First-principles data

Q: What does r2SCAN-L give for Sc₂ZnO₄ (R3m, no. 160)?
A: The orientationally averaged effective hole mass (harmonic average) is 1.112 m₀.

Q: What does DFT-LDA give for lithium iodate (Pmn2₁, no. 31)?
A: The orientationally averaged effective hole mass (harmonic average) is 1.679 m₀.